DFT results

orthorhombic Ca4Au3In (Pmm2, no. 25)
functional: r2SCAN
computed bandgap: 0.00 eV

trigonal CeCuGeH (P-3m1, no. 164)
functional: HSE06
computed bandgap: 0.00 eV

YMnFeGe2 (I-4m2)
functional: HSE06
computed bandgap: 0.00 eV

monoclinic NiAu6 (C2/m, no. 12)
functional: r2SCAN
computed bandgap: 0.00 eV

trigonal Pu2O2Cl (P-3m1, no. 164)
functional: HSE06
computed bandgap: 0.23 eV

monoclinic KAg2Br4 (C2/c, no. 15)
functional: r2SCAN+rVV10
computed bandgap: 0.00 eV

orthorhombic CaZnOSe (Pca2_1, no. 29)
functional: r2SCAN
computed bandgap: 2.52 eV

tetragonal NaYW2O8 (I-4, no. 82)
functional: HSE06
computed bandgap: 5.42 eV

monoclinic K6H2Cl3F (C2/m, no. 12)
functional: HSE06
computed bandgap: 5.29 eV

tetragonal Ga2BiP (I-42d, no. 122)
functional: r2SCAN+rVV10
computed bandgap: 0.24 eV

CeRuS3 (Pnma)
functional: HSE06
computed bandgap: 1.04 eV

cubic Sr2TiRuO6 (Fm-3m, no. 225)
functional: HSE06
computed bandgap: 0.34 eV

trigonal Pt2SnTe3 (P-3m1, no. 164)
functional: r2SCAN+rVV10
computed bandgap: 0.00 eV

triclinic CuGaI2Br2 (P1, no. 1)
functional: r2SCAN+rVV10
computed bandgap: 2.12 eV

monoclinic K2CdPH (P2_1/m, no. 11)
functional: HSE06
computed bandgap: 2.06 eV

orthorhombic ScHf2Fe (Cmcm, no. 63)
functional: r2SCAN
computed bandgap: 0.00 eV

trigonal GaNH2 (P3m1, no. 156)
functional: HSE06
computed bandgap: 4.90 eV

monoclinic Sr2MgReO6 (C2/m, no. 12)
functional: HSE06
computed bandgap: 0.94 eV

monoclinic C12H9CoO4 (C2/c, no. 15)
functional: HSE06
computed bandgap: 4.10 eV

triclinic C13H13AgN4O4S (P-1, no. 2)
functional: HSE06
computed bandgap: 3.86 eV

triclinic CeHfV2O6 (P1, no. 1)
functional: HSE06
computed bandgap: 2.05 eV

monoclinic RbNaZnBr4 (P2_1/m, no. 11)
functional: HSE06
computed bandgap: 4.89 eV

trigonal Li2NiP2S6 (P312, no. 149)
functional: HSE06
computed bandgap: 2.81 eV

orthorhombic BaAuCmSe3 (Cmcm, no. 63)
functional: HSE06
computed bandgap: 2.03 eV

monoclinic LaCuF5 (C2/c, no. 15)
functional: HSE06
computed bandgap: 4.85 eV

monoclinic Th2NBr3 (C2/m, no. 12)
functional: r2SCAN+rVV10
computed bandgap: 0.57 eV

monoclinic Tl2Rh2USe6 (C2/m, no. 12)
functional: HSE06
computed bandgap: 1.02 eV

monoclinic Rb6AlSb3 (P2_1/m, no. 11)
functional: HSE06
computed bandgap: 0.93 eV

tetragonal Rb2TcBr5F (I4mm, no. 107)
functional: HSE06
computed bandgap: 2.86 eV

triclinic C11H16N6O6 (P-1, no. 2)
functional: HSE06
computed bandgap: 4.63 eV

Tl2MgNiF6 (Fm-3m)
functional: HSE06
computed bandgap: 4.72 eV

orthorhombic Ru2GeAs (Pmc2_1, no. 26)
functional: r2SCAN
computed bandgap: 0.00 eV